First-principles data

Within DFT-PBEsol, Pb2Cd2P3Sb (space group C2, no. 5) is found to have a density of electronic states g(E) within roughly 0.2 eV on either side of the Fermi level of 0.052 states/eV per atom.